Computed values

HSE06+BSE predicts that Li6UO6 in R-3m (+1% uniaxial strain along [1-100]) (remark: doubtful) has a binding energy of the lowest direct exciton of 2.253 eV.

HSE06+BSE gives KBi<sub>2</sub>NbO<sub>6</sub> in R3 a binding energy of the lowest direct exciton of 0.478 eV, an energy of the lowest bright exciton of 3.790 eV, an onset of strong absorption (10 per μm) of 3.666 eV, a reflectance at 589 nm of 19.53 % and a refractive index at 589 nm of 2.584.

HSE06+BSE predicts that ScInPbCl<sub>6</sub> in P312 has a binding energy of the lowest direct exciton of 0.772 eV, an energy of the lowest bright exciton of 3.631 eV and a refractive index at 589 nm with excitons of 2.200.

HSE06+BSE gives Li5HCl4 in I4/mmm a binding energy of the lowest direct exciton of 1.129 eV, an energy of the lowest bright exciton of 4.766 eV and a refractive index at 589 nm with excitons of 1.910.

HSE06+BSE predicts that CB<sub>4</sub>Cl<sub>6</sub>O in R3m (1 GPa) has a binding energy of the lowest direct exciton of 2.157 eV, an energy of the lowest bright exciton of 3.405 eV and a refractive index at 589 nm with excitons of 1.889.

HSE06+BSE gives NaScTe<sub>2</sub> in R-3m a binding energy of the lowest direct exciton of 0.247 eV.

HSE06+BSE gives alpha-CF<sub>4</sub> (2 GPa) a binding energy of the lowest direct exciton of 3.378 eV, an energy of the lowest bright exciton of 9.934 eV and a refractive index at 589 nm with excitons of 1.380.

HSE06+BSE gives C<sub>2</sub>H<sub>8</sub>ClNOGe in P-1 a binding energy of the lowest direct exciton of 1.415 eV, an energy of the lowest bright exciton of 4.021 eV and a refractive index at 589 nm with excitons of 1.709.